V_O near the a-HfO₂/1L-WSe₂ interface, 4.2 Å into the amorphous HfO2 from interface 2, at a site bonded to 3 Hf by r2SCAN+rVV10 (remark: one site in one model; a metastable level in HSE06; not converged with the cell's size; the same calculation in HSE06 missed its lab check) -> ε(+1/0) − E_VBM (monolayer WSe₂) 1.19 eV